DFT results

BLYP gives LiMgBN2 (space group No. 119) a static k value of 5.7.

r2SCAN+rVV10 gives RuGaGe (space group F-43m) a theoretical band gap of 0.00 eV.